First-principles data

* In2AlN2As [Pm], +1.6% biaxial strain in the (010) plane, other dimensions held: DFT (PBEsol) mean nearest-neighbour distance 2.149 Å, smallest first-neighbour distance of nitrogen 1.924 Å, distance from nitrogen to the furthest atom in its first coordination sphere 2.514 Å
* PbZrO3 [No. 99]: rev-vdW-DF2 mean nearest-neighbour distance 2.150 Å, cell parameter a 4.145 Å, first-shell ⟨d⟩ at the Zr site 1.988 Å
* SnTiO4 [No. 216]: DFT (PBEsol) (remark: doubtful) mean nearest-neighbour distance 1.819 Å
* MnFe2Al [No. 139], +1.5% biaxial strain in the (100) plane, other dimensions held: DFT (PBEsol) mean nearest-neighbour distance 2.434 Å, smallest first-neighbour distance of aluminum 2.437 Å, distance from aluminum to the furthest atom in its first coordination sphere 2.457 Å
* In2AsSb [No. 156], +3% uniaxial strain along [0001], other dimensions held: DFT (PBE) mean nearest-neighbour distance 2.759 Å, smallest first-neighbour distance of arsenic 2.728 Å, distance from arsenic to the furthest atom in its first coordination sphere 2.750 Å
* WSiC2 [P3m1], +4.5% shear strain between [1-100] and [0001]: DFT (PBEsol) mean nearest-neighbour distance 1.932 Å, smallest first-neighbour distance of silicon 1.881 Å, distance from silicon to the furthest atom in its first coordination sphere 1.929 Å
* Ta2NbN3 [No. 44], -2.25% uniaxial strain along [010], other dimensions held: DFT (PBEsol) mean nearest-neighbour distance 2.192 Å, smallest first-neighbour distance of nitrogen 2.187 Å, distance from nitrogen to the furthest atom in its first coordination sphere 2.204 Å
* Sc4COCl4, 2D form, +3% biaxial strain in its plane: DFT (PBEsol) mean nearest-neighbour distance 2.397 Å, vertical distance between the top and bottom atoms 5.630 Å, smallest first-neighbour distance of scandium 2.262 Å, distance from scandium to the furthest atom in its first coordination sphere 2.590 Å